Calculated properties

compound & system & method & remark & result \\
\hline
gas-phase reaction SiH(CH$_3$)$_3$ + HCl → SiCl(CH$_3$)$_3$ + H$_2$ & - & r²SCAN-D4//ωB97X-D3(BJ) & the same calculation in ωB97M-V missed its lab check on activation energies & Δ‡H at 298 K (singlet PES, referenced to separated reactants) 106.7 kJ/mol \\
gas-phase reaction InCl3 + HF → InFCl2 + HCl & - & CCSD(T)//ωB97M-V & not checked against measurements; the saddle lies below the separated products; the barrier from the reactants' complex may be much higher & single-step enthalpy barrier at 298 K from separated reactants 12.2 kJ/mol \\
the gas-phase reaction BH2Me → BH + CH4 & - & PBE0-D3(BJ) & not checked against measurements & ΔH^‡(298 K), single step 388.8 kJ/mol; single-step entropy of activation, ΔS‡, at 298 K and 1 bar 0 J/(mol K) \\
gas-phase reaction Si(CH3)3(N(CH3)2) + Si(NH2)4 → Si(CH3)3(NHSi(NH2)3) + HN(CH3)2 & second reactant: a molecular model of an amino group; surface modeled: silicon nitride & ωB97M-V//ωB97X-D3(BJ) & not checked against measurements & Δ‡H at 298 K (singlet PES, referenced to separated reactants) 125.1 kJ/mol \\